First-principles data

According to r2SCAN+U+rVV10, LiCr3Cl8 in R-3m has a volume magnetization μ_0M of 0.50 T and a P(E_F) of 100 %.
At the r2SCAN level, Y2Ni2Al3 in C2/m shows a volume magnetization μ_0M of 0.063 T and a P(E_F) of 9 %.
At the r2SCAN+U level, SrMn(PO4)2 in P-1 shows a volume magnetization μ_0M of 0.23 T.
At the r2SCAN+rVV10 level, CsBiCuCl6 in C2 shows a volume magnetization μ_0M of 0.039 T.